DFT results

a single Cu adatom on bare tetragonal W2N(001), of the β-Mo2N type | transition-state theory on r2SCAN+rVV10 with rev-vdW-DF2's prefactor (remark: this method missed its lab check on barriers; the program warned about an electronic state; the slab's magnetism may be an artefact; the surface is metastable, as it has a lower form) | adatom hop rate per path along the easy diffusion direction at 25 °C: 4.4e-06 s⁻¹ | adatom hop rate per path along the easy diffusion direction at 100 °C: 0.022 s⁻¹ | adatom hop rate per path along the easy diffusion direction at 250 °C: 360 s⁻¹ | adatom hop rate per path along the easy diffusion direction at 400 °C: 79000 s⁻¹
single Cu adatom on the W(110) surface alloy with 25 at.% Ta in the outermost layer | transition-state theory on PBEsol with r2SCAN+rVV10's prefactor (remark: not checked against measurements; the added element's arrangement is assumed) | adatom hop rate per path along the easy diffusion direction at 25 °C: 7700 s⁻¹ | adatom hop rate per path along the easy diffusion direction at 100 °C: 370000 s⁻¹ | adatom hop rate per path along the easy diffusion direction at 250 °C: 3.1e+07 s⁻¹ | adatom hop rate per path along the easy diffusion direction at 400 °C: 3.5e+08 s⁻¹
single Au adatom supported on a MoS2 monolayer sheet | transition-state theory on HSE06//r2SCAN+rVV10 (remark: the same calculation in r2SCAN+rVV10 missed its lab check on barriers; the prefactor is assumed, and may be tenfold off; only a scale, as the barrier is under 3 kT) | adatom hop rate per path along the easy diffusion direction at 25 °C: 4.1e+11 s⁻¹ | adatom hop rate per path along the easy diffusion direction at 100 °C: 8.8e+11 s⁻¹ | adatom hop rate per path along the easy diffusion direction at 250 °C: 2.3e+12 s⁻¹ | adatom hop rate per path along the easy diffusion direction at 400 °C: 4.2e+12 s⁻¹
single Ag adatom on clean TiN(100) | transition-state theory on r2SCAN+rVV10 (remark: this method missed its lab check on barriers; the program warned about an electronic state; only a scale, as the barrier is under 3 kT) | adatom hop rate per path along the easy diffusion direction at 25 °C: 3.3e+11 s⁻¹ | adatom hop rate per path along the easy diffusion direction at 100 °C: 4.4e+11 s⁻¹ | adatom hop rate per path along the easy diffusion direction at 250 °C: 6.2e+11 s⁻¹ | adatom hop rate per path along the easy diffusion direction at 400 °C: 7.4e+11 s⁻¹
single Ru adatom on the Co(0001) surface alloy with 25 at.% W in the outermost layer | transition-state theory on RPBE (remark: not checked against measurements; a lower route may have been missed; functionals disagree on its spin; the added element's arrangement is assumed) | adatom hop rate per path along the easy diffusion direction at 25 °C: 3.5e+08 s⁻¹ | adatom hop rate per path along the easy diffusion direction at 100 °C: 2.1e+09 s⁻¹ | adatom hop rate per path along the easy diffusion direction at 250 °C: 1.6e+10 s⁻¹ | adatom hop rate per path along the easy diffusion direction at 400 °C: 5.1e+10 s⁻¹
single Mg adatom on clean MgO(100) | transition-state theory on r2SCAN+rVV10 (remark: this method missed its lab check on barriers) | adatom hop rate per path along the easy diffusion direction at 25 °C: 1.9e+08 s⁻¹ | adatom hop rate per path along the easy diffusion direction at 100 °C: 2e+09 s⁻¹ | adatom hop rate per path along the easy diffusion direction at 250 °C: 3e+10 s⁻¹ | adatom hop rate per path along the easy diffusion direction at 400 °C: 1.3e+11 s⁻¹
single Mo adatom on the Ta(110) surface alloy with 25 at.% Au in the outermost layer | transition-state theory on RPBE with r2SCAN+rVV10's prefactor (remark: not checked against measurements; the added element's arrangement is assumed) | adatom hop rate per path along the easy diffusion direction at 25 °C: 8.7e-09 s⁻¹ | adatom hop rate per path along the easy diffusion direction at 100 °C: 0.00014 s⁻¹ | adatom hop rate per path along the easy diffusion direction at 250 °C: 8.1 s⁻¹ | adatom hop rate per path along the easy diffusion direction at 400 °C: 3600 s⁻¹
single Cl adatom supported on a WSe2 monolayer sheet | transition-state theory on rev-vdW-DF2 (remark: the same calculation in r2SCAN+rVV10 missed its lab check on barriers; the prefactor is assumed, and may be tenfold off; only a scale, as the barrier is under 3 kT) | adatom hop rate per path along the easy diffusion direction at 25 °C: 7.9e+11 s⁻¹ | adatom hop rate per path along the easy diffusion direction at 100 °C: 1.5e+12 s⁻¹ | adatom hop rate per path along the easy diffusion direction at 250 °C: 3.4e+12 s⁻¹ | adatom hop rate per path along the easy diffusion direction at 400 °C: 5.6e+12 s⁻¹
single Rh adatom on Rh(111) with 25% of the surface-layer atoms replaced by Cu | transition-state theory on RPBE with PBEsol's prefactor (remark: not checked against measurements; the added element's arrangement is assumed) | adatom hop rate per path along the easy diffusion direction at 25 °C: 1.4e+06 s⁻¹ | adatom hop rate per path along the easy diffusion direction at 100 °C: 2.4e+07 s⁻¹ | adatom hop rate per path along the easy diffusion direction at 250 °C: 6.3e+08 s⁻¹ | adatom hop rate per path along the easy diffusion direction at 400 °C: 3.8e+09 s⁻¹
F monomer on Ni(111) | transition-state theory on RPBE (remark: the same calculation in r2SCAN+rVV10 missed its lab check on barriers) | adatom hop rate per path along the easy diffusion direction at 25 °C: 4.9e+10 s⁻¹ | adatom hop rate per path along the easy diffusion direction at 100 °C: 1.2e+11 s⁻¹
a single Ti adatom on Al(111) | transition-state theory on RPBE with r2SCAN+rVV10's prefactor (remark: the same calculation in r2SCAN+rVV10 missed its lab check on barriers; only a scale, as the barrier is under 3 kT) | adatom hop rate per path along the easy diffusion direction at 400 °C: 2.2e+11 s⁻¹
single Cu adatom on Cu(100) with 25% of the surface-layer atoms replaced by Ir | transition-state theory on RPBE with r2SCAN+rVV10's prefactor (remark: not checked against measurements; the adatom is partly embedded, or the surface buckles under it; the added element's arrangement is assumed) | adatom hop rate per path along the easy diffusion direction at 25 °C: 3.6e+06 s⁻¹ | adatom hop rate per path along the easy diffusion direction at 100 °C: 5.8e+07 s⁻¹ | adatom hop rate per path along the easy diffusion direction at 250 °C: 1.4e+09 s⁻¹ | adatom hop rate per path along the easy diffusion direction at 400 °C: 8.2e+09 s⁻¹